Computed values

[MACE-MPA-0 (machine-learned potential)] HfTaCd (space group P4/nmm, #129) (remark: doubtful: it relaxed to a cell whose proportions differ from the given one's by over 8%): min. optical phonon freq. at Γ (imag. as negative) = 56.26 cm-1